Computed values

r2SCAN run on La8RuIrPt2 (space group P2/m), gold replacing platinum, on 1 of 8 sublattice sites finished: energy of substitution = 1.14 eV
PBEsol run on Hg2Zn2STe3 (space group Cm), neutral zinc antisite on the mercury site (next to 2 S and 2 Te), supercell size: 32 atoms, reference: pure elements finished: E_f = -0.63 eV
SG4 run on AlB2-type yttrium diboride(10-11), 15.9-Å-thick slab (remark: doubtful: it includes the strain energy of another functional's geometry) finished: surface energy per unit area = 1.99 J/m²
optB86b-vdW run on Ba2In2O5 (barium indate) (space group C2/m), (001) surface, 11.9-Å-thick slab finished: electron affinity (EA) = 3.71 eV